Calculated properties

Within transition-state theory on ωB97M-V//r²SCAN+rVV10, the reaction O-H* + Ru(EtCp)2 → O-Ru(EtCp)* + EtCpH (Ru(EtCp)2 = bis(ethylcyclopentadienyl)ruthenium) at a full inhibitor layer of trimethoxy(propyl)silane (bound by Si(nPr)(OMe)3 + H* → SiC5H13O2* + CH4O; 2.8 per nm²) on amorphous SiO2 surface bearing 4.1 OH groups per nm² (in-plane cell area 1.45 nm², pressure of the gas 10 Pa) (remark: not checked against measurements; from a constrained structure, not a true saddle; one patch of a glass that a learned potential made; the final products' energy is unknown; the slab has a lower form; with estimated vibrations) is found to have a log₁₀ of the net reaction rate per surface site (s⁻¹) at 150 °C, side reactions ignored of -76.7, a log₁₀ of the net reaction rate per surface site (s⁻¹) at 250 °C, side reactions ignored of -62.7 and a log₁₀ of the net reaction rate per surface site (s⁻¹) at 350 °C, side reactions ignored of -53.2.
The reaction MoO2Br2 → MoO2Br2* (in which the surface's Si-N bond parts) at a full inhibitor layer of acetic acid (bound by AcOH + NH2* → C2H3O2* + NH3; 4.3 per nm²), less one molecule per cell, on a-Si3N4 with 4.3 NH2/nm² and 4.3 NH/nm² (in-plane cell area 1.16 nm², pressure of the gas 10 Pa) was studied in transition-state theory on r²SCAN+rVV10 (remark: not checked against measurements; its edge-sharing tetrahedra may be unusually reactive; one patch of a glass that a learned potential made; the product can fall back, so it assumes a further step that takes 1 s; the slab has a lower form; with estimated vibrations), where its log₁₀ of the net reaction rate per surface site (s⁻¹) at 250 °C, side reactions ignored equals -1.3, its log₁₀ of the net reaction rate per surface site (s⁻¹) at 400 °C, side reactions ignored equals -3.9 and its log₁₀ of the net reaction rate per surface site (s⁻¹) at 550 °C, side reactions ignored equals -5.6.